Simulation summary

| Formula | Case | Functional | Remark | Result |
|---|---|---|---|---|
| Si(100)-2×1 saturated with one OH and one H per dimer (OH groups aligned on one side of the row) | band of the O-H stretch of OH bonded to Si (one mode per cell) at the reacting site after the step O-H* + MoO2Cl2 → O-MoO2Cl* + HCl, cell area 1.2 nm² | rev-vdW-DF2 | the product may have lower forms | average length of the stretching bonds 0.974 angstrom |
| NH<sub>2</sub>/NH-terminated β-Si<sub>3</sub>N<sub>4</sub>(0001) (6.0 NH<sub>2</sub> nm⁻², 6.0 NH nm⁻²) | band of the N-H stretch of hydrogen-bonded NH2 bonded to two Si (the higher in wavenumber of 2 such; one mode per cell) at the reacting site after the step N-H* + MoCl5 → N-MoCl4* + HCl, cell area 1.5 nm² | DFT (PBEsol) | the product may have lower forms | average length of the stretching bonds 1.052 angstrom |
| SiO<sub>2</sub>(101) (α-cristobalite, 4.9 single silanols/nm²) | band of the O-H stretch of hydrogen-bonded OH bonded to Si (one mode per cell) at the reacting site after the step O-H* + Ru(EtCp)(dmpd) → O-Ru(EtCp)* + Hdmpd (dmpd = 2,4-dimethylpentadienyl), cell area 1.6 nm² | rev-vdW-DF2 | the product may have lower forms | average length of the stretching bonds 0.991 angstrom |
| clean (0001) surface of ruthenium | band of the Mo-Cl stretch of Cl bonded to Mo (one mode per cell) at the reacting site after the step MoO2Cl2 → MoOCl2* + O*, cell area 1.0 nm² | DFT (PBEsol) | the product may have lower forms | average length of the stretching bonds 2.264 angstrom |
| hydroxylated (-111) surface of monoclinic HfO<sub>2</sub> with 2.3 terminal OH/nm² and 2.3 bridging OH/nm² | band of the antisymmetric C-F stretch of CF bonded to C and two F (mixed with the skeletal bend at C bonded to C and three F; the lower in wavenumber of 2 such; one mode per cell) at the reacting site after the step OH* + CF3COOH → O2CCF3* + H2O, cell area 1.3 nm² | r2SCAN+rVV10 | the product may have lower forms | average length of the stretching bonds 1.348 angstrom; bond-parallel Cartesian force constant k<sub>∥</sub> between the two bonded atoms 23.7 eV/Å²; share of the assigned vibration in the band 73 % |
| OH-terminated α-Al<sub>2</sub>O<sub>3</sub>(0001) with 15.3 bridging OH nm⁻² | band of the C-C stretch of CH bonded to two C and Hf (mixed with the bend of CH bonded to two C and Hf; the 2nd highest in wavenumber of 4 such; 2 modes per cell) at the reacting site after the step O-H* + Hf(MeCp)2Me(OMe) → O-Hf(MeCp)2(OMe)* + CH4, cell area 1.4 nm² | r2SCAN+rVV10 | the product may have lower forms | average length of the stretching bonds 1.414 angstrom; bond-parallel Cartesian force constant k<sub>∥</sub> between the two bonded atoms 29.3 eV/Å²; share of the assigned vibration in the band 55 % |
| bare AlN(10-10) | band of the antisymmetric C-H stretch of CH3 bonded to N (4 modes per cell) at the reacting site after the step SiMe3(NMe2) → SiMe3* + NMe2*, cell area 0.9 nm² | rev-vdW-DF2 | the product may have lower forms | average length of the stretching bonds 1.111 angstrom |
| Ge(100)-2×1 saturated with one OH and one H per dimer (OH groups aligned on one side of the row) | band of the Ge-O stretch of O bonded to Ge and Hf (mixed with the Hf-O stretch of O bonded to Ge and Hf; one mode per cell) at the reacting site after the step O-H* + Hf(NEtMe)4 → O-Hf(NEtMe)3* + HNEtMe, cell area 1.3 nm² | r2SCAN+rVV10 | the product may have lower forms | average length of the stretching bonds 1.770 angstrom; bond-parallel Cartesian force constant k<sub>∥</sub> between the two bonded atoms 19.4 eV/Å²; share of the assigned vibration in the band 43 % |
| clean Si0.5Ge0.5(001)-2×1 | band of the Si-Si stretch of SiH bonded to two Cl and Si (mixed with the motion of the slab's own bonds; symmetric Si-Cl stretch of Cl bonded to Si; one mode per cell) at the reacting site after the step SiH2Cl2(g) → SiHCl2* + H* (at the two atoms of one dimer (bare Si and bare Si)), cell area 2.5 nm² | DFT (PBEsol) | the product may have lower forms | average length of the stretching bonds 2.326 angstrom |